Simulation summary

crystal	space group	case	theory	remark	result
FeO₅₆Pt₁₅Sc₁₆	R3̄m, no. 166	-	r2SCAN	-	atomic volume 10.8 Å3/atom
AgS₈Sc₅	F4̄3m, no. 216	-	r2SCAN	-	atomic volume 22.1 Å3/atom
Rb18La5TiSb12O36	Cm	-	HSE06	the magnetic order is undecided	maximum on-site magnetic moment 0.07 Bohr magnetons; magnetic polarization J 0.01 T
As₂BeGe	I4̄2d, no. 122	-	r²SCAN+rVV10	-	net spin moment 0.00 μB per atom
SmRh2Pt	R-3m	(0001) surface	r2SCAN	-	E_ads(O) from r2SCAN -0.36 eV; energy of adsorption of CO (r²SCAN meta-GGA) -2.70 eV; r2SCAN adsorption energy of O relative to that of CO 2.343 eV
Fe₃GaTa₂	P6₃/mmc, no. 194	-	r2SCAN	-	shear modulus 106 GPa; modulus of elasticity 267 GPa
Os3Si	P4/mmm	-	r2SCAN	-	lowest antisite pair formation energy 1.95 eV
O₉TmV₃	C2/c, no. 15	-	r²SCAN+U	-	mass density 3.35 g/cm3; decomposition energy ΔEd (compound minus competing phases) 30 meV per atom
příbramite (CuSbSe2)	Pnma	-	an optimally tuned hybrid (PBE-based, with a spin-orbit correction)	-	calculated Eg^dir − Eg (optimally tuned hybrid) 0.08 eV
Nb₃₆RhSi₂₃	Pmm2, no. 25	-	r2SCAN	-	E_f -0.69 eV per atom
Ba₅N₆Si₂	P2₁2₁2₁, no. 19	-	G0W0 from r²SCAN (with r²SCAN's spin-orbit coupling added)	-	calculated direct bandgap Eg,dir (G0W0 with SOC) 2.63 eV; calculated Eg,dir − Eg (G0W0+SOC) 0.07 eV
La2NiRh	Amm2	(001) surface	RPBE	-	E_ads(O) from RPBE -1.63 eV; OH adsorption energy (RPBE) -1.41 eV; RPBE adsorption energy difference ΔE_O − ΔE_OH -0.21 eV
MgNd₂Se₄	Fd3̄m, no. 227	-	r²SCAN+rVV10	-	atomic volume 29.9 Å3/atom
Al₄Cu₇Ga	P1̄, no. 2	-	r2SCAN	31% if the elements aren't told apart	fractional area of the dominant set of symmetry-equivalent faces on the Wulff polyhedron 24 %
Au₂Nb(112̄0) slab	P6/mmm, no. 191	slab: large	BEEF-vdW, on RPBE's structures	-	E_ads of CO (BEEF-vdW) -1.96 eV
Ag₃CsEr₂Te₅(130) slab	Cmcm, no. 63	-	r²SCAN+rVV10	-	surface formation energy 0.40 J m-2
In₇P₈PdS₈Zn₈	R3m, no. 160	-	B3LYP	-	mass density 4.26 g/cm3; decomposition energy ΔEd (compound minus competing phases) 127 meV per atom
AgZnGaTe3	C222	-	r²SCAN+rVV10	-	E_f -0.36 eV per atom
WC-type vanadium mononitride(101̄0) slab	P6̄m2, no. 187	slab: large	RPBE	-	E_ads(N) from RPBE -0.99 eV
WC-type ZrSe	P-6m2	-	r2SCAN	-	atomic volume 20.1 Å3/atom
C₂K₂Pd(101̄0) slab	P3̄m1, no. 164	-	r2SCAN	-	valence band maximum below the vacuum level 2.28 eV
CuPtS2	C2/m	-	r2SCAN	-	E_f -0.26 eV per atom
CdO₄Sr₃(110) slab	Pm3̄m, no. 221	-	the study of adsorption in HSE06+D4 (starting from r²SCAN's structures)	at this coverage	HSE06+D4 adsorption energy of hydrogen -0.366 eV
Ca₃FeO₁₂ScSi₃	Ia3̄, no. 206	-	r²SCAN+U	-	atomic volume 11.2 Å3/atom
NiPt₃Si₄	P2₁/m, no. 11	interstitial H (Hᵢ)	LDA	-	single-atom hydrogen binding energy in the host -0.93 eV; excess volume of the cell with one added H atom over the pristine cell 3.9 Å³; change in total magnetic moment of the cell on adding one H atom 0.00 Bohr magnetons
OSn₂Sr₆	P2₁/c, no. 14	-	r²SCAN+rVV10	-	net spin moment 0.00 μB per atom
AlHf₃N₂	P6₃/mmc, no. 194	-	PBEsol	-	net spin moment 0.00 μB per atom
K₄NiO₄	P4₂/nmc, no. 137	-	r2SCAN	-	atomic volume 17.6 Å3/atom
In₃Li₈	R3̄m, no. 166	-	r2SCAN	-	atomic volume 18.4 Å3/atom
MoN₂Ti	P6₃/mmc, no. 194	-	r2SCAN	-	E_f -1.04 eV per atom
La2SiO4Se	Pbcm	-	HSE06	-	atomic volume 16.1 Å3/atom
CuInS₄Sn	Imma, no. 74	-	r2SCAN	-	atomic volume 20.8 Å3/atom